Computed values

BLYP predicts that Zn3SeS2 (space group No. 44) has a mixing energy relative to ZnSe and ZnS in the F-43m structure of 6.007 meV per atom.